DFT results

1. defect complex of an oxygen vacancy and an added sulfur atom near the a-SiO2/a-InGaZnO4 heterointerface (model 2), z = 5.7 Å into amorphous SiO2, with z = 0 at interface 1: r²SCAN (remark: one site in one model; shallow levels aren't counted) equilibrium charge state over the entire bandgap of amorphous InGaZnO4 0.00 e
2. substitutional carbon (C_O) near the interface in an amorphous Al2O3-on-InGaZnO4 stack, both layers amorphous, z = 1.2 Å into amorphous InGaZnO4, with z = 0 at interface 1: HSE (remark: one site in one model; shallow levels aren't counted; includes a wider rearrangement of the stack) equilibrium charge state over the entire bandgap of amorphous InGaZnO4 4 e